First-principles data

HSE06 gives HfPdNiCu (Pmmm, #47) a density of states within about 0.2 eV of the Fermi level of 0.452 states/eV per atom and a mean Fermi velocity of 4.630 10⁵ m/s.

PBEsol gives YRuIr (Imma, #74) (-1.5% biaxial strain in the (001) plane) a volume of 17.2 Å³ per atom.

PET-OMAD-S (machine-learned potential) gives Hf3TiRh2 (P4mm) (-2.25% biaxial strain in the (001) plane) (remark: without LO-TO splitting) a highest zone-center phonon frequency of 257 cm⁻¹.

r²SCAN gives MgZn3STe3 (Pmm2, #25) a static dielectric constant of 9.9.